compound  symmetry  system  method  remark  result
cubic CaF2  Fm-3m, #225  complex of Ca-site Na and Ca-site Na, most stable configuration of each charge state  DD-r2SCAN  the supercell may bias an open shell's anisotropy; not checked against measurements  minimum principal component of the elastic dipole tensor, charge state -1, Fermi level at the valence band maximum (positive for expansion) -1.6 eV; middle eigenvalue of the elastic dipole tensor, charge state -1, E_F at the valence band maximum (positive for lattice expansion) 3.4 eV; maximum eigenvalue of the elastic dipole tensor P_ij for q = -1 and E_F = E_VBM (positive = expansive) 3.6 eV
pristine (110) facet of Nb  -  ordered monolayer of the carboxylic acid C19H38O2 (R-COOH → RCOO* + ½ H2, R = octadecyl), coverage 3.72 molecules nm⁻², 2 per surface cell  BEEF-vdW on rev-vdW-DF2 geometries  not checked against measurements  substrate work function before coating 4.67 eV